| Crystal | Space group | Functional | Result |
|---|---|---|---|
| Zr5NbC6 | C2/m, monoclinic | DFT-r2SCAN | ε_2^inter(0.5 eV) 9.2; ε_2^inter(0.75 eV) 10; ε_2^inter(1 eV) 8.3; ε_2^inter(1.25 eV) 10; ε_2^inter(1.5 eV) 13; ε_2^inter(2 eV) 14 |
| Ca3Tl5 | Cmcm, orthorhombic | DFT-r2SCAN | ε_2^inter(0.5 eV) 116; ε_2^inter(0.75 eV) 95; ε_2^inter(1 eV) 69; ε_2^inter(1.25 eV) 43; ε_2^inter(1.5 eV) 26; ε_2^inter(2 eV) 14 |
| Ir2AuZn4 | Cmmm, orthorhombic | DFT-r2SCAN | ε_2^inter(3 eV) 11; ε_2^inter(5 eV) 6.8 |
| Sc2Rh5Si | Pbam, orthorhombic | DFT-r2SCAN | ε_2^inter(0.5 eV) 83; ε_2^inter(0.75 eV) 59; ε_2^inter(1 eV) 37; ε_2^inter(1.25 eV) 19; ε_2^inter(1.5 eV) 15; ε_2^inter(2 eV) 22 |
| RhCuB | Fdd2, orthorhombic | DFT-r2SCAN | ε_2^inter(3 eV) 14; ε_2^inter(5 eV) 9.4 |
| CaNiRuGe2 | I-4m2 | DFT-r2SCAN | ε_2^inter(3 eV) 13; ε_2^inter(5 eV) 6.0 |
| Y4ScS5 | I4/mmm, tetragonal | DFT-r2SCAN | ε_2^inter(3 eV) 1.1; ε_2^inter(5 eV) 3.4 |
| CoIr2 | Immm, orthorhombic | DFT-r2SCAN | ε_2^inter(0.5 eV) 114; ε_2^inter(0.75 eV) 84; ε_2^inter(1 eV) 66; ε_2^inter(1.25 eV) 50; ε_2^inter(1.5 eV) 44; ε_2^inter(2 eV) 40 |